Computed values

Aurivillius-phase strontium bismuth tantalate in No. 36, Mg substituting for Bi (MgBi) / HSE06 / minimum Mg–O interatomic distance in charge state +1 1.99 Å / displacement of Mg from the lattice site in charge state +1 0.46 Å / minimum Mg–O interatomic distance in charge state -1 1.98 Å / displacement of Mg from the lattice site in charge state -1 0.42 Å
hexagonal La2O3 in P-3m1, Mg on La's site / DD-RSH-CAM (remark: this charge state isn't settled) / minimum Mg–O interatomic distance in charge state +3 1.97 Å / displacement of Mg from the lattice site in charge state +3 0.67 Å